DFT results

tetragonal NaAl5Ge (space group P4/nmm) by DFT-PBEsol => smallest principal plasma frequency 1.14 eV, largest principal value of the plasma frequency tensor 7.80 eV, RMS Fermi velocity vF,rms 9.68 10⁵ m/s, ρ0λ 12.3 10⁻¹⁶ Ω m², ρ × λ (best axis) 8.3 10⁻¹⁶ Ω m², resistivity–mean free path product along the least favorable axis 278.3 10⁻¹⁶ Ω m²
trigonal PdH (space group P3m1) by DFT-r2SCAN => smallest principal plasma frequency 6.43 eV, largest principal value of the plasma frequency tensor 6.66 eV, RMS Fermi velocity vF,rms 8.19 10⁵ m/s, ρ0λ 9.4 10⁻¹⁶ Ω m², ρ × λ (best axis) 8.9 10⁻¹⁶ Ω m², resistivity–mean free path product along the least favorable axis 10.6 10⁻¹⁶ Ω m²
tetragonal BaIrN (space group P4/mmm) by PBE+D3 => smallest principal plasma frequency 2.06 eV, largest principal value of the plasma frequency tensor 8.98 eV, RMS Fermi velocity vF,rms 8.86 10⁵ m/s, ρ0λ 15.1 10⁻¹⁶ Ω m², ρ × λ (best axis) 5.8 10⁻¹⁶ Ω m², resistivity–mean free path product along the least favorable axis 73.5 10⁻¹⁶ Ω m²
trigonal SrLaCd2Ge2 (space group P-3m1) by DFT-r2SCAN => smallest principal plasma frequency 1.42 eV, largest principal value of the plasma frequency tensor 2.72 eV, RMS Fermi velocity vF,rms 3.76 10⁵ m/s, ρ0λ 34.8 10⁻¹⁶ Ω m², ρ × λ (best axis) 27.4 10⁻¹⁶ Ω m², resistivity–mean free path product along the least favorable axis 76.4 10⁻¹⁶ Ω m²
hexagonal Y2Ga2AlSi (space group P-6m2) by DFT-r2SCAN => smallest principal plasma frequency 3.77 eV, largest principal value of the plasma frequency tensor 4.69 eV, RMS Fermi velocity vF,rms 7.04 10⁵ m/s, ρ0λ 18.4 10⁻¹⁶ Ω m², ρ × λ (best axis) 16.5 10⁻¹⁶ Ω m², resistivity–mean free path product along the least favorable axis 23.6 10⁻¹⁶ Ω m²
monoclinic La4Ac2B2N7 (space group C2/m) by DFT-PBEsol => smallest principal plasma frequency 0.64 eV, largest principal value of the plasma frequency tensor 2.13 eV, RMS Fermi velocity vF,rms 3.73 10⁵ m/s, ρ0λ 90.8 10⁻¹⁶ Ω m², ρ × λ (best axis) 41.7 10⁻¹⁶ Ω m², resistivity–mean free path product along the least favorable axis 396.7 10⁻¹⁶ Ω m²
orthorhombic Hg24Pb17Se11 (space group Amm2) by DFT-r2SCAN => smallest principal plasma frequency 0.33 eV, largest principal value of the plasma frequency tensor 4.84 eV, RMS Fermi velocity vF,rms 7.92 10⁵ m/s, ρ0λ 29.5 10⁻¹⁶ Ω m², ρ × λ (best axis) 18.9 10⁻¹⁶ Ω m², current spin polarization P (majority minus minority) 0.0 %
rhombohedral K2Ag2Cd (space group R-3m) by DFT-r2SCAN => smallest principal plasma frequency 3.14 eV, largest principal value of the plasma frequency tensor 5.39 eV, RMS Fermi velocity vF,rms 8.73 10⁵ m/s, ρ0λ 19.9 10⁻¹⁶ Ω m², ρ × λ (best axis) 16.5 10⁻¹⁶ Ω m², resistivity–mean free path product along the least favorable axis 33.8 10⁻¹⁶ Ω m²
tetragonal Li3Pd4Pb (space group P4/mmm) by DFT-PBEsol => smallest principal plasma frequency 5.10 eV, largest principal value of the plasma frequency tensor 6.94 eV, RMS Fermi velocity vF,rms 8.40 10⁵ m/s, ρ0λ 13.1 10⁻¹⁶ Ω m², ρ × λ (best axis) 9.0 10⁻¹⁶ Ω m², resistivity–mean free path product along the least favorable axis 17.0 10⁻¹⁶ Ω m²
YGe2 (space group P6/mmm) by DFT-PBE => smallest principal plasma frequency 5.10 eV, largest principal value of the plasma frequency tensor 6.14 eV, RMS Fermi velocity vF,rms 7.86 10⁵ m/s, ρ0λ 12.1 10⁻¹⁶ Ω m², ρ × λ (best axis) 11.1 10⁻¹⁶ Ω m², resistivity–mean free path product along the least favorable axis 14.7 10⁻¹⁶ Ω m²
orthorhombic NbNi2Ir (space group Pmmn) by DFT-PBEsol => smallest principal plasma frequency 2.22 eV, largest principal value of the plasma frequency tensor 2.27 eV, RMS Fermi velocity vF,rms 2.58 10⁵ m/s, ρ0λ 28.1 10⁻¹⁶ Ω m², ρ × λ (best axis) 27.6 10⁻¹⁶ Ω m², resistivity–mean free path product along the least favorable axis 28.6 10⁻¹⁶ Ω m²
A15 Nb3Bi by DFT-r2SCAN => smallest principal plasma frequency 2.10 eV, largest principal value of the plasma frequency tensor 2.10 eV, RMS Fermi velocity vF,rms 3.09 10⁵ m/s, ρ0λ 36.9 10⁻¹⁶ Ω m², ρ × λ (best axis) 36.9 10⁻¹⁶ Ω m², resistivity–mean free path product along the least favorable axis 36.9 10⁻¹⁶ Ω m²
hexagonal Y5Si3 (space group P6_3/mcm) by DFT-PBE => smallest principal plasma frequency 1.68 eV, largest principal value of the plasma frequency tensor 1.72 eV, RMS Fermi velocity vF,rms 2.16 10⁵ m/s, ρ0λ 40.6 10⁻¹⁶ Ω m², ρ × λ (best axis) 34.6 10⁻¹⁶ Ω m², resistivity–mean free path product along the least favorable axis 44.5 10⁻¹⁶ Ω m²
hexagonal SrZnSi (space group P6_3/mmc) by DFT-r2SCAN => smallest principal plasma frequency 0.93 eV, largest principal value of the plasma frequency tensor 2.04 eV, RMS Fermi velocity vF,rms 3.96 10⁵ m/s, ρ0λ 73.8 10⁻¹⁶ Ω m², ρ × λ (best axis) 56.9 10⁻¹⁶ Ω m², resistivity–mean free path product along the least favorable axis 182.6 10⁻¹⁶ Ω m²
orthorhombic ReGa3 (space group Cmmm) by DFT-PBE => smallest principal plasma frequency 1.30 eV, largest principal value of the plasma frequency tensor 1.96 eV, RMS Fermi velocity vF,rms 2.23 10⁵ m/s, ρ0λ 47.9 10⁻¹⁶ Ω m², ρ × λ (best axis) 32.6 10⁻¹⁶ Ω m², resistivity–mean free path product along the least favorable axis 63.7 10⁻¹⁶ Ω m²
tetragonal LaAgBi2 (space group P4/nmm) by r²SCAN+rVV10 => smallest principal plasma frequency 1.69 eV, largest principal value of the plasma frequency tensor 5.33 eV, RMS Fermi velocity vF,rms 7.48 10⁵ m/s, ρ0λ 23.4 10⁻¹⁶ Ω m², ρ × λ (best axis) 17.3 10⁻¹⁶ Ω m², resistivity–mean free path product along the least favorable axis 80.1 10⁻¹⁶ Ω m²